Within r²SCAN+rVV10 with HSE06 band edges, an Ag(111)/SrSiO3(10-1) Schottky contact (remark: this method failed a lab check: a barrier's change between two metals on one substrate) is found to have an electron injection barrier of 2.35 eV and a hole injection barrier of 4.11 eV. W(110) on a ZnO(10−10) substrate was studied in r²SCAN+rVV10 with HSE06 band edges, where its electron injection barrier equals -0.166 eV. When W on ZnO is measured, the Schottky barrier for electrons is 0.49 eV ((0001) face, UV ozone cleaned, air exposed; ideality factor 3.2, I-V). Within r²SCAN+rVV10, Sb(0001) on Li2CO3(001) (zabuyelite structure) (remark: this method failed a lab check: a work of adhesion's change between two substrates) is found to have an interface separation energy of 0.210 J/m², a work of adhesion (capped at twice the metal surface energy) of 0.211 J/m² and a wetting angle θ of 107 degrees. Within r²SCAN+rVV10 with HSE06 band edges, monolayer MoSi2N4 on Mg(10-10) (remark: this method failed a lab check: a barrier's change between two contacts, against spectra) is found to have an electron injection barrier of 0.0581 eV and a hole injection barrier of 2.32 eV. an AgCl(100)/CdTe(110) junction was studied in r²SCAN+rVV10, where its work of separation per unit area equals 0.405 J/m², its shortest interatomic distance across the interface equals 2.70 Å and its interface dipole equals 0.0443 eV. a cubic GaN(111)A/WSe2(0001) junction was studied in r²SCAN+rVV10, where its work of separation per unit area equals 0.619 J/m², its shortest interatomic distance across the interface equals 2.80 Å and its interface dipole equals 0.254 eV. Within r²SCAN+rVV10, a NdSe2(100)/GaAs(110) junction is found to have a work of separation per unit area of 0.644 J/m², a shortest interatomic distance across the interface of 2.56 Å and an interface dipole of -0.0859 eV. Within r²SCAN+rVV10 with HSE06 band edges, a Nb(100)/InGaO3(10-12) Schottky contact (remark: this method failed a lab check: a barrier's change between two metals on one substrate) is found to have an electron injection barrier of -0.233 eV and a hole injection barrier of 3.53 eV. the RuSi(110)/SrAl4O7(001) interface was studied in r²SCAN+rVV10 with HSE06 band edges, where its barrier height for holes going from the film to the substrate equals 3.50 eV and its barrier height for electrons going from the substrate to the film equals -1.40 eV. a LiTl(110)/rhombohedral Ga2O3(0001) junction, lattice match 3 was studied in r²SCAN+rVV10, where its shortest interatomic distance across the interface equals 1.91 Å and its interface dipole equals -0.569 eV. a LaCuOSe(102)/ZnSe(100) junction was studied in r²SCAN+rVV10, where its work of separation per unit area equals 0.807 J/m², its shortest interatomic distance across the interface equals 1.94 Å and its interface dipole equals -0.787 eV. Within r²SCAN+rVV10 with HSE06 band edges, the ScAlN2(110) [wurtzite (10-10)]/SrY2O4(001) interface, lattice match 2 is found to have a barrier height for holes going from the film to the substrate of 1.09 eV and a barrier height for electrons going from the substrate to the film of 0.00321 eV. Within DD-r²SCANH with spin-orbit coupling, CuIn3P2S2 (space group P-4m2) is found to have a minimum direct energy gap less the fundamental gap with the dielectric-dependent hybrid DD-r²SCANH of 0.00 eV. InAlAs (In content 81.25%)/InAsSb (Sb content 18.75%), strained to InAs0.8125Sb0.1875 (001) was studied in HSE06+SOC, where its barrier height for electrons going from the first layer to the second layer equals -0.171 eV, its barrier height for holes going from the first layer to the second layer equals -0.156 eV, its theoretical band gap Eg of the first layer equals 0.435 eV and its theoretical band gap Eg of the second layer equals 0.109 eV. Within derived from HSE06 and from an estimate of the branch point (r²SCAN), chalcopyrite MgSiAs2 (space group I-42d) is found to have a shifted branch-point energy relative to the valence band maximum of 0.702 eV. P63/mmc Mo2GaC(0001) on R-3 CrCl3(0001) was studied in r²SCAN+rVV10 with HSE06 band edges (remark: this method failed a lab check: a barrier's change between two metals on one substrate), where its electron injection barrier equals 0.902 eV and its hole injection barrier equals 3.01 eV.